Calculated properties

PtNiMn2 (space group P4/mmm, tetragonal); r²SCAN; ρ_calc: 11.31 g/cc; formation energy ΔEcp relative to the most competing phases: -2 meV/atom; cohesive energy per atom: 4.73 eV per atom; total density of states (TDOS) at EF: 0.10 per eV per atom